Computed values

A Si atom (bonded to 1 H at 1.45 Å, 1 O at 1.66 Å and 2 Si at 2.34 to 2.36 Å; bonded to the added H; 0.7 Å into the Si from the interface) at a regular Si-Si bond with added 2 H (charge 0; 1.2 Å into the amorphous SiO2 from the interface) in a stack of SiO2 film on the Si(001) substrate was studied in PBEsol ΔSCF on HSE06 geometries (remark: atoms' shifts narrowly missed their lab check; one small model of the interface; the frozen core made Si's shifts 12% too large in test molecules), where its XPS binding-energy shift of Si 2p from the same atom's defect-free value equals -0.09 eV, its initial-state term of ΔE_B(Si 2p) relative to the same atom in the defect-free model equals -0.22 eV and its Si 2p ΔBE, final-state part (with defect minus without, same atom) equals 0.13 eV.
the reaction Al(N(CH3)2)3(g) + SiH4(g) → Al(N(CH3)2)2(SiH3)(g) + HN(CH3)2(g) was studied in ωB97X-D3(BJ), where its entropy change of the reaction at 298 K and 1 bar equals 50.4 J/(mol K).
Within RPBE//rev-vdW-DF2, the reaction Al(acac)(CH3)2* → Al(CH3)2* + acac* on Al/Cu-terminated θ-CuAl2(101) (acac: acetylacetonate) (remark: the barrier may be far too high, as the path may not begin at the reactant's lowest pose; DFT didn't follow the whole path; the reactant is unbound in this method, so this means little) is found to have an activation energy from the adsorbed reactant of 0.50 eV.
C on B's site next to a vacancy of N in h-BN (space group P63/mmc) (at the measured lattice, charge +1, spin 1/2, about C2v symmetry, nucleus: B with 3 N at 1.42 to 1.48 Å, 2.42 Å from the atom with the most spin, mean of 2 alike) was studied in r²SCAN on HSE06 geometries, where its ¹¹B nuclear quadrupole coupling eQV_zz/h equals 3.65 MHz and its local spin population from Voronoi analysis equals 0.027 electrons.